DFT results

Calculations on an O atom (bonded to N and Ga of the surface; accepting an H bond from N) of reacted atomic O (turned into H2NO (with NH2 from the slab, on Ga)) on GaN(10-10), with one NH2 on each top Ga and one H on each top N (coverage 1.01 per nm²) with r²SCAN+rVV10 (remark: other products may be lower) yield a bond length between adsorbate O and surface N of 1.45 Å, a bond length between adsorbate O and surface Ga of 1.85 Å, a H···acceptor distance of the hydrogen bond accepted from N of 2.18 Å and a height along the surface normal, measured from the adsorbate-free slab's topmost heavy atom of 0.0 Å.